Calculated properties

| Compound | Case | Method | Remark | Result |
|---|---|---|---|---|
| W(110) (clean surface) | dicarbonyl(cyclopentadienyl)(ethyl)ruthenium adsorbed, 1.13 nm² periodic slab model | transition-state theory on r²SCAN+rVV10 | - | kB T² d ln k_des/dT for molecular desorption at 250 °C 4.55 eV; base-10 logarithm of the Arrhenius A factor for non-dissociative desorption in s⁻¹ at 250 °C 20.9; decadic logarithm of the molecular desorption rate constant in s⁻¹ at 150 °C -33.3; decadic logarithm of the molecular desorption rate constant in s⁻¹ at 250 °C -22.9; decadic logarithm of the molecular desorption rate constant in s⁻¹ at 350 °C -15.9; decadic logarithm of the molecular desorption rate constant in s⁻¹ at 450 °C -10.9 |
| amorphous Si3N4 with surface densities of 4.3 NH2 and 4.3 NH per nm² | SiH3(NSi2H6) adsorbed, 1.16 nm² periodic slab model | transition-state theory on optB88-vdW//r²SCAN+rVV10 | not checked against measurements; one patch of a glass that a learned potential made; the slab has a lower form | kB T² d ln k_des/dT for molecular desorption at 250 °C 0.70 eV; decadic logarithm of the molecular desorption rate constant in s⁻¹ at 150 °C 9.1; decadic logarithm of the molecular desorption rate constant in s⁻¹ at 250 °C 10.7; decadic logarithm of the molecular desorption rate constant in s⁻¹ at 350 °C 11.8; decadic logarithm of the molecular desorption rate constant in s⁻¹ at 450 °C 12.6 |
| amorphous SiO2 surface bearing 4.1 OH groups per nm² | Mo(CO)6 adsorbed on a full inhibitor layer of benzotriazole (bound by benzotriazole + OH* → C6H4N3* + H2O; 2.1 per nm²), 1.45 nm² periodic slab model | transition-state theory on optB88-vdW//r²SCAN+rVV10 | not checked against measurements; one patch of a glass that a learned potential made; the slab has a lower form; with estimated vibrations | kB T² d ln k_des/dT for molecular desorption at 250 °C 0.82 eV; decadic logarithm of the molecular desorption rate constant in s⁻¹ at 150 °C 6.6; decadic logarithm of the molecular desorption rate constant in s⁻¹ at 250 °C 8.5; decadic logarithm of the molecular desorption rate constant in s⁻¹ at 350 °C 9.8 |
| bare Ru(0001) | tetrakis(dimethylamido)hafnium adsorbed on a full inhibitor layer of hexafluoroacetylacetone (enol) (bound by Hhfac → C5HO2F6* + ½ H2; 2.5 per nm²), less one molecule per cell,, 1.57 nm² cell | transition-state theory on r²SCAN+rVV10 | not checked against measurements; with estimated vibrations | kB T² d ln k_des/dT for molecular desorption at 250 °C 1.80 eV; base-10 logarithm of the Arrhenius A factor for non-dissociative desorption in s⁻¹ at 250 °C 23.6; decadic logarithm of the molecular desorption rate constant in s⁻¹ at 150 °C 2.1; decadic logarithm of the molecular desorption rate constant in s⁻¹ at 250 °C 6.2; decadic logarithm of the molecular desorption rate constant in s⁻¹ at 350 °C 9.0 |
| amorphous HfO2 with 6.7 OH per nm² | HfCl4 adsorbed on a full inhibitor layer of 2,2,6,6-tetramethyl-3,5-heptanedione (enol) (bound by Hthd + OH* → C11H19O2* + H2O; 1.7 per nm²), less one molecule per cell,, 1.19 nm² cell | transition-state theory on ωB97M-V//r²SCAN+rVV10 | not checked against measurements; one patch of a glass that a learned potential made; with estimated vibrations | kB T² d ln k_des/dT for molecular desorption at 250 °C 2.94 eV; decadic logarithm of the molecular desorption rate constant in s⁻¹ at 150 °C -16.8; decadic logarithm of the molecular desorption rate constant in s⁻¹ at 250 °C -10.1; decadic logarithm of the molecular desorption rate constant in s⁻¹ at 350 °C -5.6 |
| amorphous Al2O3 surface bearing 7.2 OH groups per nm² | pentanenitrile adsorbed, 1.11 nm² periodic slab model | transition-state theory on r²SCAN+rVV10 | not checked against measurements; one patch of a glass that a learned potential made; the slab has a lower form | kB T² d ln k_des/dT for molecular desorption at 250 °C 1.06 eV; base-10 logarithm of the Arrhenius A factor for non-dissociative desorption in s⁻¹ at 250 °C 17.7; decadic logarithm of the molecular desorption rate constant in s⁻¹ at 150 °C 5.1; decadic logarithm of the molecular desorption rate constant in s⁻¹ at 250 °C 7.5; decadic logarithm of the molecular desorption rate constant in s⁻¹ at 350 °C 9.1; decadic logarithm of the molecular desorption rate constant in s⁻¹ at 450 °C 10.3 |